Simulation summary

- H/Si(100)-(2×1) at 1 ML coverage (one H on each dimerized Si), band of the symmetric N-C stretch of CH2 bonded to C and N (mixed with the antisymmetric Hf-N stretch of N bonded to two C and Hf; skeletal bend at N bonded to two C and Hf; the lower in wavenumber of 2 such; one mode per cell) at the reacting site after the step Si-H* + Hf(NEt2)4 → Si-Hf(NEt2)3* + HNEt2, cell area 1.2 nm²: r²SCAN+rVV10 (remark: not checked against measurements; the product may have lower forms) infrared band strength per cell for out-of-plane polarisation 1.6 km/mol
- hydroxylated hexagonal La2O3(0001) at a coverage of 10.0 OH per nm², band of the bend of OH bonded to three La (mixed with the bend of OH bonded to Hf and La; the 2nd highest in wavenumber of 4 such; one mode per cell) at the reacting site after the step O-H* + O-HfCl3* → (O)2HfCl2* + HCl (earlier: HfCl4 binds at O-H and loses Cl as HCl), cell area 1.2 nm²: rev-vdW-DF2 (remark: not checked against measurements; one of several forms of this termination; the product may have lower forms) infrared band strength per cell for out-of-plane polarisation 6.9 km/mol
- pristine Ir(111) slab, band of the rock of CH2 bonded to C and Zn (mixed with the rock of CH3 bonded to C; one mode per cell) at the reacting site after the step ZnEt2 → ZnEt* + Et*, cell area 1.0 nm²: rev-vdW-DF2 (remark: not checked against measurements; the product may have lower forms) infrared band strength per cell for out-of-plane polarisation 0.2 km/mol
- α-cristobalite SiO2(101) surface with 4.9 single silanol groups per nm², band of the torsion of OH bonded to Si (one mode per cell) at the reacting site after the step O-SiMe3* + Sn(NMe2)4 → O-Sn(NMe2)3* + SiMe3(NMe2) (earlier: SiMe3(NMe2) binds at O-H and loses NMe2 as HNMe2), cell area 1.6 nm²: rev-vdW-DF2 (remark: not checked against measurements; the product may have lower forms) infrared band strength per cell for out-of-plane polarisation 41 km/mol
- NH2/NH-terminated β-Si3N4(0001) (6.0 NH2 nm⁻², 6.0 NH nm⁻²), band of the scissor of NH2 bonded to Hf and Si (3 modes per cell) at the reacting site after the step N-H* + HfI4 → N-HfI3* + HI, cell area 1.5 nm²: PBEsol (remark: not checked against measurements; the product may have lower forms) infrared band strength per cell for out-of-plane polarisation 18 km/mol
- hydroxylated α-Al2O3(0001) (15.3 bridging OH/nm²), band of the symmetric Mo-Cl stretch of Cl bonded to Mo (mixed with the motion of the slab's own bonds; skeletal bend at Mo bonded to three Cl and two O; one mode per cell) at the reacting site after the step O-MoCl4* + H2O → O-MoCl3(OH)* + HCl (earlier: MoCl5 binds at O-H and loses Cl as HCl), cell area 1.4 nm²: r²SCAN+rVV10 (remark: not checked against measurements; the product may have lower forms; less sure, as it couples to atoms that were held) infrared band strength per cell for out-of-plane polarisation 12 km/mol
- H/Ge(100)-(2×1) at 1 ML coverage (one H on each dimerized Ge), band of the antisymmetric deformation of CH3 bonded to C (2 modes per cell) at the reacting site after the step Ge-H* + Hf(NEtMe)4 → Ge-NEtMe* + HfH(NEtMe)3, cell area 1.3 nm²: r²SCAN+rVV10 (remark: not checked against measurements; the product may have lower forms) infrared band strength per cell for out-of-plane polarisation 3.4 km/mol
- Ru(0001), with a quarter layer of O in hcp hollows (2×2), band of the antisymmetric deformation of CH3 bonded to C (mixed with the umbrella of CH3 bonded to C; the lower in wavenumber of 2 such; one mode per cell) at the reacting site after the step ZnEt2 → ZnEt* + Et*, 1.0 nm² cell: rev-vdW-DF2 (remark: not checked against measurements; the product may have lower forms) infrared band strength per cell for out-of-plane polarisation 0.0 km/mol
- amorphous InGaZnO4 with 6.9 OH/nm², band of the bend of OH bonded to two Zn (mixed with the bend of OH bonded to Ga and In; the lower in wavenumber of 2 such; one mode per cell) at the reacting site after the step O-SiH3* + H2O → O-SiH2(OH)* + H2 (earlier: SiH3(NiPr2) binds at O-H and loses NiPr2 as HNiPr2), cell area 1.2 nm²: PBEsol (remark: not checked against measurements; one small patch, and a learned potential made the glass; the product may have lower forms) infrared band strength per cell for out-of-plane polarisation 2.0 km/mol
- pristine Mo(110) slab, band of the antisymmetric deformation of CH3 bonded to three Mo (mixed with the umbrella of CH3 bonded to three Mo; the lower in wavenumber of 2 such; one mode per cell) at the reacting site after the step GaMe3 → GaMe2* + Me*, cell area 1.1 nm²: rev-vdW-DF2 (remark: not checked against measurements; the product may have lower forms) infrared band strength per cell for out-of-plane polarisation 4.9 km/mol
- In2O3(111) (bixbyite, hydroxylated, 3.4 bridging OH/nm²), band of the skeletal bend at Mo bonded to Cl and three O (mixed with the skeletal bend at In bonded to six O; In-O stretch of O bonded to In and Mo; 2 modes per cell) at the reacting site after the step O-H* + MoO2Cl2 → O-MoO2Cl* + HCl, cell area 1.8 nm²: PBEsol (remark: not checked against measurements; noisy force constants; the product may have lower forms; rough, from few k-points) total in-plane IR intensity per cell (both components added) 37 km/mol
- bare β-Ga2O3(010), band of the Mo-O stretch of O bonded to two Ga and Mo (mixed with the Ga-O stretch of O bonded to two Ga and Mo; skeletal bend at Ga bonded to five O; one mode per cell) at the reacting site after the step MoO2Cl2 → MoO2Cl* + Cl*, 1.4 nm² cell: rev-vdW-DF2 (remark: not checked against measurements; other bonds also changed, which the equation doesn't show; the product may have lower forms) infrared band strength per cell for out-of-plane polarisation 18 km/mol
- (0001)-oriented SiC (4H polytype) with one OH bonded to each uppermost silicon atom, band of the Si-O stretch of OH bonded to Si (the lower in wavenumber of 2 such; 3 modes per cell) at the reacting site after the step O-H* + Hf(NMe2)4 → O-Hf(NMe2)3* + HNMe2, cell area 1.0 nm²: r²SCAN+rVV10 (remark: not checked against measurements; an idealized termination; the product may have lower forms) infrared band strength per cell for out-of-plane polarisation 55 km/mol
- pristine Al(111) slab, band of the bend of CH bonded to two C and Ru (mixed with the C-C stretch of CH bonded to two C and Ru; the highest in wavenumber of 6 such; 2 modes per cell) at the reacting site after the step RuCp2 → Ru(C5H5)* + C5H5*, cell area 1.1 nm²: PBEsol (remark: not checked against measurements; the product may have lower forms) infrared band strength per cell for out-of-plane polarisation 0.0 km/mol
- pristine Rh(111) slab, band of the antisymmetric deformation of CH3 bonded to C (mixed with the umbrella of CH3 bonded to C; the lower in wavenumber of 2 such; one mode per cell) at the reacting site before the step Et* + H* → C2H6 (earlier: C2H6 dissociates at a bond to H), cell area 1.0 nm²: r²SCAN+rVV10 (remark: not checked against measurements) infrared band strength per cell for out-of-plane polarisation 0.4 km/mol
- ZB ZnS(110) at a coverage of 1 H2S per top-layer Zn (2/3 as H2S*, 1/3 as SH* + H*), band of the skeletal bend at Mo bonded to Cl, two O and S (one mode per cell) at the reacting site after the step S-H* + MoO2Cl2 → S-MoO2Cl* + HCl, cell area 1.2 nm²: rev-vdW-DF2 (remark: not checked against measurements; the product may have lower forms) infrared band strength per cell for out-of-plane polarisation 0.0 km/mol
- pristine W(110) slab, band of the skeletal bend at C bonded to two C, N and two W (mixed with the skeletal bend at W bonded to N and 10 W; the 2nd highest in wavenumber of 3 such; one mode per cell) at the reacting site after the step aniline → NHPh* + H* (aniline dissociates at a bond to H), cell area 1.1 nm²: rev-vdW-DF2 (remark: not checked against measurements; the product may have lower forms) infrared band strength per cell for out-of-plane polarisation 0.0 km/mol
- hydroxylated m-HfO2(-111) with 2.3 terminal and 2.3 bridging OH groups per nm², band of the Si-O stretch of O bonded to Hf and Si (one mode per cell) at the reacting site after the step O-H* + SiMe3Cl → O-SiMe3* + HCl, cell area 1.3 nm²: PBEsol (remark: not checked against measurements; the product may have lower forms) infrared band strength per cell for out-of-plane polarisation 240 km/mol